Calculated properties

Si0.5Ge0.5(100)(2×1) surface with one chlorine atom bonded to each end of every dimer, F atom (bonded to Si and Ge of the surface) of reacted XeF2 (split into Xe (with no bond to the surface), F (on Ge and Si) and F (on Si)), coverage 0.82 × 10¹⁴ cm⁻² by r²SCAN+rVV10 (remark: one random arrangement of the alloy; other products may be lower) → F(adsorbate)-Si(surface) bond distance 1.77 Å, F(adsorbate)-Ge(surface) bond distance 2.02 Å, z − z(top heavy atom of the adsorbate-free surface) -1.5 Å
HfO4Si (#141), F-vacancy pair (F_O–V_Hf), defect charge -1, C1 point symmetry by r²SCAN → length of the defect's F-Si bond 1.614 Å, bond length r(O–O) in the defect center 1.486 Å, total spin moment m_spin 0 Bohr magnetons
hydroxylated monoclinic ZrO2(-111), with 4.5 bridging OH per nm², F atom (bonded to Si; accepting an H bond from O) of intact adsorbed SiF4, coverage 0.75 per nm² by r²SCAN+rVV10 (remark: a bond of the surface opens) → bond distance R(F–Si) 1.68 Å, d(H···A) of the H-bond accepted from O 1.67 Å, z − z(top heavy atom of the adsorbate-free surface) 1.1 Å